With GGA-PBEsol, we obtain for t-HfO₂:Mg (P42/nmc) with 3.12% Mg on the cation sublattice and 1.56% charge-compensating V_O on the O sublattice (clamped to the polar phase's (001) plane at -3% biaxial strain, in its own lowest orientation, one quasi-random Hf31MgO63 cell) (remark: the same calculation in r2SCAN+rVV10 missed its lab check; the tetragonal cell is distorted, and is tetragonal only on average) a ΔE relative to the polar Pca2_1 film of 17.5 meV per formula unit.
With GGA-PBEsol, we obtain for tetragonal (P42/nmc) Hf0.5Zr0.5O2 with Y on 6.25% of the cation sites and compensating vacancies on 1.56% of the O sites (clamped to the polar phase's (001) plane at +1% biaxial strain, in its own lowest orientation, one quasi-random Hf15Zr15Y2O63 cell) (remark: the same calculation in r2SCAN+rVV10 missed its lab check; the tetragonal cell is distorted, and is tetragonal only on average) a ΔE relative to the polar Pca2_1 film of 29.7 meV per formula unit.
With LDA, we obtain for Ca-doped polar orthorhombic Hf₀.₅Zr₀.₅O₂ (Pca2₁) with Ca on 3.12% of cation sites and charge-compensating vacancies on 1.56% of O sites (clamped to the polar phase's (111) plane at -2% biaxial strain, in its own lowest orientation, one quasi-random Zr16Hf15CaO63 cell) (remark: not checked against measurements) a ΔE relative to the polar Pca2_1 film of 0.0 meV per formula unit.
With r²SCAN+rVV10, we obtain for Gd-doped polar orthorhombic ZrO₂ (Pca2₁) with Gd on 6.25% of cation sites and charge-compensating vacancies on 1.56% of O sites (clamped to the polar phase's (001) plane at +3% biaxial strain, in its own lowest orientation, one quasi-random Zr30Gd2O63 cell) (remark: not checked against measurements) a ΔE relative to the polar Pca2_1 film of -24.0 meV per formula unit.